Computed values

We ran an optimally tuned hybrid (PBE-based, with a spin-orbit correction) on triclinic Rb2AtI6Br (P1, no. 1) and found that its calculated excess of the least direct gap over the band gap, by the optimally tuned hybrid is 0.14 eV.

We ran an optimally tuned hybrid (PBE-based, with a spin-orbit correction) on monoclinic Hg2SCN (C2/m, no. 12) and found that its calculated excess of the least direct gap over the band gap, by the optimally tuned hybrid is 0.41 eV.

We ran an optimally tuned hybrid (PBE-based, with a spin-orbit correction) on BaCuScSe3 (Cmcm) and found that its calculated excess of the least direct gap over the band gap, by the optimally tuned hybrid is 0.32 eV.

When orthorhombic CsInSBr2 (Cmce, no. 64) is calculated with an optimally tuned hybrid (PBE-based, with a spin-orbit correction), the calculated excess of the least direct gap over the band gap, by the optimally tuned hybrid is 0.05 eV.

We ran an optimally tuned hybrid (PBE-based, with a spin-orbit correction) on monoclinic Ba2ZnO2I2 (C2/m, no. 12) and found that its calculated excess of the least direct gap over the band gap, by the optimally tuned hybrid is 0.00 eV.

When ZrSnO4 (Pmn21) is calculated with an optimally tuned hybrid (PBE-based, with a spin-orbit correction), the calculated excess of the least direct gap over the band gap, by the optimally tuned hybrid is 0.00 eV.

When g-C3N4 (P-6m2, no. 187) is calculated with an optimally tuned hybrid (PBE-based), the calculated excess of the least direct gap over the band gap, by the optimally tuned hybrid is 0.00 eV, the tuned share of exact exchange at short range is 27.3 % and the spread of the Wannier function that it's tuned on is 0.90 Å².

When orthorhombic LuAcS3 (Pnma, no. 62) is calculated with an optimally tuned hybrid (PBE-based, with a spin-orbit correction), the calculated excess of the least direct gap over the band gap, by the optimally tuned hybrid is 0.00 eV.